| Crystal | Space group | Method | Result |
|---|---|---|---|
| cesium calcium arsenide (CsCaAs) | P4/nmm, no. 129 | r²SCAN+rVV10 | hole mass (in the ab plane) 5.0 m_e; hole mass (along c) 0.89 m_e |
| CaBiGaO4 | Cmcm | r2SCAN | hole mass (along c) 0.37 m_e; hole mass (along b) 2.8 m_e; hole mass (along a) 9.2 m_e |
| thallium mercury uranium iodide (Tl2HgUI6) | P1, no. 1 | r²SCAN+U | hole mass (at 17° from [1−11]) 2.6 m_e; hole mass (at 14° from [011]) 5.5 m_e; hole mass (at 10° from [10−1]) 8.4 m_e |
| TbNaP4O12 | P21/c, no. 14 | r2SCAN | hole mass (normal to the ab plane) 3.9 m_e; hole mass (along b) 11 m_e |
| Cu10Zn2Sb4S13 | I-42m | r2SCAN | hole mass (in the ab plane) 1.8 m_e; hole mass (along c) 3.2 m_e |
| C10H10F4N3NbO | Cc, no. 9 | r²SCAN+rVV10 | hole mass (along b) 3.2 m_e |
| Tl3BS3 | P21/m, no. 11 | r2SCAN | hole mass (at 13° from c) 0.44 m_e; hole mass (along b) 0.53 m_e; hole mass (at 13° from the normal to the bc plane) 2.3 m_e |
| CaNi3(CO3)4 | R32 | r²SCAN+U | hole mass (in the ab plane) 2.1 m_e; hole mass (along c) 5.7 m_e |
| K6O2IBr | P4/mmm, no. 123 | r²SCAN+rVV10 | hole mass (in the ab plane) 2.0 m_e; hole mass (along c) 1.7 m_e |
| ZrK2Se2S | C2/c, no. 15 | r²SCAN+rVV10 | hole mass (at 3° from c) 0.36 m_e; hole mass (along b) 8.8 m_e; hole mass (at 3° from the normal to the bc plane) 9.3 m_e |
| yttrium zirconium oxide (YZrO3) | C2, no. 5 | r2SCAN | hole mass (along b) 5.7 m_e; hole mass (at 11° from c) 26 m_e; hole mass (at 11° from the normal to the bc plane) 31 m_e |
| KCuHF6 | P1 | r2SCAN | hole mass (at 6° from c) 5.9 m_e; hole mass (at 5° from a) 21 m_e |
| V5Pr4Si4O22 | P-1, no. 2 | r²SCAN+U | hole mass (at 13° from [1−10]) 1.6 m_e; hole mass (at 3° from [110]) 2.0 m_e |
| potassium aluminum sulfide (KAlS4) | P-1, no. 2 | r²SCAN+rVV10 | hole mass (at 9° from a) 1.2 m_e; hole mass (at 7° from the normal to the ac plane) 4.7 m_e; hole mass (at 9° from the normal to the ab plane) 10 m_e |
| cadmium nickel tin oxide (CdNiSnO4) | Imma, no. 74 | r²SCAN+U | hole mass (along a) 0.80 m_e; hole mass (along b) 17 m_e |
| Al2O3 | Cmc21 | r2SCAN | hole mass (along a) 3.4 m_e; hole mass (along b) 5.8 m_e; hole mass (along c) 8.5 m_e |